Simulation summary

PET-OMAD-S (machine-learned potential) run on YInGa2O6 in P-3m1, -3% biaxial strain in the (0001) plane finished: average volume per atom = 11.6 Å^3/atom
DFT (PBEsol) run on Cd3PAs in Cmme finished: average volume per atom = 24.3 Å^3/atom